{"formula": "W diffusion along the Σ11 (113)[1-10] symmetric tilt grain boundary in fcc Rh", "xc": "PBEsol", "remark": "the same calculation in r2SCAN missed its lab check", "E_segr vs the solute in its ground-state site in bulk Rh (<0 = bound) [eV]": -0.01}
{"formula": "glassy HfSiO4", "case": "reaction Hf-O + H2S → Hf-SH + H-O of one molecule with one Hf-O bond, at one 2.06 Å bond picked as typical, with the attacked Hf bonded to 6 O, and the leaving O to 3 Hf at angles of 111° and 115° to the bond, in the product", "xc": "r2SCAN+rVV10", "remark": "a learned potential made the glass; other bonds change too; the attacked bond doesn't fully break", "Bader atomic charge Q of the attacked hafnium centre [e]": 2.63, "net Bader charge on the departing O [e]": -1.33, "atoms-in-molecules (AIM) net charge of the molecule's sulfur [e]": -0.59, "partial charge (Bader) on the transferred H [e]": 0.66}
{"formula": "surface step SiBr3CH3* → SiBr3* + CH3* on silicon/titanium-terminated C54-TiSi2(131), cell axes a < b < c", "xc": "rev-vdW-DF2", "remark": "this method missed its lab check; only an estimate, as no saddle converged; further bonds break past the saddle", "transition-state energy relative to the adsorbed reactant [eV]": 0.51, "ETS relative to the gas-phase reactant [eV]": -0.65}
{"formula": "amorphous GeSe2", "case": "reaction Se-Se + H2S → Se-SH + H-Se of one molecule with one Se-Se bond, at one 2.34 Å bond picked for a low transition state and for a low product, with the attacked Se bonded to 1 Se and 1 Ge, and the leaving Se to 1 Se and 1 Ge at an angle of 101° to the bond", "xc": "r2SCAN+rVV10", "remark": "a learned potential made the glass; other bonds change too; a higher saddle may lie on the way; counted from a lower form of the glass", "ΔE_ZPE at the TS (vs. free gas + empty glass) [eV]": 0.03}
{"formula": "a 2-atom Al cluster on hydroxylated monoclinic HfO2(-111), with 2.3 terminal OH and 2.3 bridging OH per nm²", "case": "lowest form found, unreacted with the surface", "xc": "PBEsol", "remark": "the same calculation in r2SCAN+rVV10 missed its lab check; rests on an intact structure that is metastable against reacting with the surface", "Eb/n relative to isolated adatoms (positive = attractive) [eV]": 0.08, "dissociation energy for loss of one atom as an isolated adatom [eV]": 0.16, "formation energy per atom relative to the bulk metal [eV]": 1.42, "cluster binding energy per atom with respect to atoms in vacuum (> 0 if bound) [eV]": 2.39}
{"formula": "cubic yttrium oxide", "case": "Ge incorporated on the Y sublattice (GeY), on the Y site with 6 O neighbours at a mean 2.28 Å, net spin 1 μB at charge -2 and 0 μB at charge -3", "xc": "HISS", "remark": "the host also self-traps holes; such values missed their lab check", "spectral width of the emission at T = 0 K (h⁺ capture, initial q = -3) [eV]": 0.50}
{"formula": "sinoite (disilicon dinitride oxide)", "case": "P incorporated on the Si sublattice adjacent to an interstitial H atom (P_Si–H_i), in its lowest form at each charge", "xc": "HSE06", "remark": "not checked against measurements", "relaxation volume of the defect with charge 0 [Å³]": -2.4, "biaxial strain coefficient of the formation energy, (001) plane, tensile strain positive, charge state q = 0 [meV/%]": 16, "strain coefficient of the formation energy for uniaxial stress along [100], tension positive, charge state q = 0 [meV/%]": -30}
{"formula": "reaction Ru(C6H6)(chd)* → Ru(cyclo[CCHCHCHCHCH])(chd)* + H* on Ru(10-15) precovered with 1.2 chd per nm²", "case": "1.69 nm² cell, chd: 1,3-cyclohexadiene", "xc": "harmonic transition-state theory on r2SCAN+rVV10//rev-vdW-DF2", "remark": "the same calculation in rev-vdW-DF2 missed its lab check on clean surfaces' barriers; may be too fast, as any rise to the separated fragments isn't counted", "log₁₀ of the reaction probability per gas-surface collision at 300 °C, without blocking by the layer": 0.0}
{"formula": "amorphous In-Ga-Zn oxide (In:Ga:Zn = 1:1:4)", "case": "O atom (of those within 4 Å) whose 1s level changes most at an O vacancy (charge 0)", "xc": "HSE06 on r2SCAN geometries", "remark": "such values missed their lab check; a learned potential made the glass; some sites may ionize in a larger cell; some sites include a lasting rearrangement of the glass", "¹⁷O quadrupole coupling constant magnitude C_Q averaged over the 3 sites where the ¹⁷O bonds to 1 In, 1 Ga and 2 Zn [MHz]": 2.84, "size of the quadrupole coupling C_Q of ¹⁷O, mean over the 5 sites where it's bonded to 4 Zn [MHz]": 1.99}
{"formula": "bare W(110) surface", "case": "band of the skeletal bend at Si bonded to three C and three W (mixed with the W-C stretch of CH3 bonded to Si and W; symmetric W-Si stretch of Si bonded to three C and three W; one mode per cell) at the reacting site after the step SiMe3(NMe2) → SiMe3* + NMe2*, 1.1 nm² cell", "xc": "PBEsol", "remark": "not checked against measurements; the product may have lower forms", "infrared band strength per cell for out-of-plane polarisation [km/mol]": 3.2}
{"formula": "W(CO)6 at the mono-H-terminated Si(110) surface, one H per topmost Si", "case": "coverage 0.80 per nm², intact", "xc": "rev-vdW-DF2//r2SCAN+rVV10", "remark": "not checked against measurements", "ΔE_ads (negative means binding) [eV]": -0.31}
{"formula": "Ga-on-As substitution close to the interface of a pseudomorphic In0.5Ga0.5As layer on InP(001)", "case": "1.0 Å into the In0.5Ga0.5As from interface 1, at a site bonded to 1 Ga + 3 In", "xc": "r2SCAN", "remark": "one site in one model; one charge is only metastable; not converged with the cell's size; the same calculation in HSE06 missed its lab check", "thermodynamic charge transition level ε(+1/0) referenced to the In0.5Ga0.5As valence band maximum [eV]": -0.21, "thermodynamic charge transition level ε(0/-1) referenced to the In0.5Ga0.5As valence band maximum [eV]": 0.25}
{"formula": "N-doped 2H-MoSe2 (P63/mmc) with 1% of Se sites substituted (3.2×10²⁰ cm⁻³)", "case": "bulk layered crystal, periodic array of neutral dopants, at the undoped r2SCAN+rVV10 lattice, no spin-orbit coupling", "xc": "r2SCAN on r2SCAN+rVV10 geometries", "remark": "not checked against measurements; its carriers are neither clearly free nor bound", "shift of the conduction band minimum on doping, referenced to the host atomic cores [eV]": 0.030, "CBM spectral weight [%]": 95, "projection of the CBM state onto N [%]": 0.1, "difference in conduction band edge energy between spin channels (minority minus majority) [eV]": 0.009}
{"formula": "aluminum nitride", "case": "Ca incorporated on the Al sublattice adjacent to Hf incorporated on the Al sublattice (CaAl–HfAl), charge +1, spin 1/2, about C1 symmetry, nucleus: Hf with 4 N at 1.98 to 2.05 Å, part of the defect, 4.74 Å from the atom with the most spin", "xc": "r2SCAN on HSE06 geometries", "N↑ − N↓ in the atom's Voronoi cell [electrons]": 0.000}
{"formula": "alpha-alumina", "sg": "R-3c", "case": "Hf incorporated on the Al sublattice adjacent to Mg incorporated on the Al sublattice (HfAl–MgAl), in its lowest form at each charge", "xc": "r2SCAN", "remark": "the supercell may bias an open shell's anisotropy; not checked against measurements", "slope of defect formation energy vs. (001) biaxial tensile strain, charge state -1, Fermi level at VBM [meV/%]": -600, "strain derivative of the defect formation energy under uniaxial tension along [100], charge state -1, Fermi level at the VBM [meV/%]": -212}
{"formula": "β-Si3N4(0001) with 6.0 NH2 and 6.0 NH per nm²", "case": "C atom (in C12H30HfN3; bonded to 2 H, N and C; one of 6 alike) of the adsorbed product of the step N-H* + Hf(NEt2)4 → N-Hf(NEt2)3* + HNEt2, coverage 0.67 per nm²", "xc": "HSE06 ΔSCF on r2SCAN+rVV10 geometries", "remark": "not checked against measurements; the product may have lower forms", "core-level C 1s binding-energy shift (relative to C bonded to 2 H, N and C in gaseous Hf(NEt2)4, a mean over 8 such atoms) [eV]": -1.29}
{"formula": "amorphous In-Ga-O with In:Ga = 2:1", "case": "Ga atom (bonded to 5 O; 3.76 Å from the defect) at an O vacancy (charge 0; the missing O was bonded to 2 In and 2 Ga; nearest metals In at 1.8 Å, Ga at 1.8 Å, In at 2.1 Å, Ga at 2.3 Å and Ga at 3.7 Å)", "xc": "r2SCAN", "remark": "such values missed their lab check; a learned potential made the glass; the sign means little, as η is near 1", "⁷¹Ga C_Q [MHz]": 10.8, "electric-field-gradient (EFG) asymmetry η": 0.93}
{"formula": "NbF5 on NbSi2(10-12) with Si termination and an Nb precoverage of 16.9 per nm²", "case": "1.53 nm² cell", "xc": "r2SCAN+rVV10//rev-vdW-DF2", "remark": "the same calculation in rev-vdW-DF2 missed its lab check on clean surfaces; the surface itself rearranges; an adsorbed state may be short-lived; it may split as it lands; the layer has a lower arrangement that the search missed; the layer is metastable", "binding energy to the surface (negative if bound) [eV]": -5.85}
{"formula": "ordered Hf0.5Zr0.5O2", "sg": "Pc", "case": "La incorporated on the Hf sublattice adjacent to Mg incorporated on the Hf sublattice (LaHf–MgHf), polar orthorhombic phase, Hf and Zr in alternate (001) planes, charge -1, atom: Mg with 7 O at 1.99 to 2.40 Å, part of the defect", "xc": "PBEsol ΔSCF on r2SCAN geometries", "remark": "such values missed their lab check, which had only other elements; the frozen core may make Mg's shifts 10 to 20% too large", "Mg 2p BE shift referenced to the magnesium-on-hafnium defect with charge -2 [eV]": 0.10}
{"formula": "gallium nitride", "case": "B incorporated on the Ga sublattice adjacent to Be incorporated on the Ga sublattice (BGa–BeGa), charge 0, spin 1/2, about Cs symmetry, nucleus: B with 4 N at 1.60 to 1.67 Å, part of the defect, 1.6 Å from the atom with the most spin", "xc": "r2SCAN on HSE06 geometries", "¹¹B quadrupolar coupling constant CQ [MHz]": 0.30, "N↑ − N↓ in the atom's Voronoi cell [electrons]": -0.016}
{"formula": "Zn2SnO4 (P4122) with 6.25% Ti substitution for Zn (1.5×10²¹ cm⁻³)", "case": "periodic array of neutral dopants, site beside 6 O, at the undoped r2SCAN lattice, site symmetry 2, no spin-orbit coupling", "xc": "HSE06 on r2SCAN geometries", "remark": "not checked against measurements", "EF − EC (undoped host with the same number of electrons in jellium) [eV]": 1.439}
{"formula": "O abstraction from HCHO* forming CH2* and O* on Ir(111) functionalized with 3.1 acac per nm²", "case": "1.61 nm² cell, acac: acetylacetonate", "xc": "RPBE//rev-vdW-DF2", "remark": "the layer has a lower arrangement that the search missed; the barrier may be too high, as the path starts above the reactants' lowest state; the search may have missed a lower arrangement of the layer", "ETS relative to the gas-phase reactant [eV]": 2.13}
{"formula": "bare In0.5Ga0.5As(110)", "case": "C atom (bonded to H and 2 C) of intact adsorbed acetylacetone (enol), coverage 0.69 per nm²", "xc": "r2SCAN on r2SCAN+rVV10 geometries", "remark": "the alloy is an ordered stand-in; less sure, as electrons probably drifted into a level that the hole pulls down", "Q_Bader of C (final state, incl. core-hole charge) [e]": -1.28, "screening electrons gained by the adsorbate with the core hole (Bader count, which overstates charge transfer)": 0.31}
{"formula": "Mg/Si co-substituted wurtzite Al0.67Sc0.33N with cation-site fractions of 8.33% Mg and 8.33% Si", "case": "stress-free, one quasi-random Al24Sc16Si4Mg4N48 cell, uniform polarization reversal through the layered hexagonal structure", "xc": "HSE06 on r2SCAN+rVV10 geometries", "calculated Eg (at the transition state) [eV]": 2.79}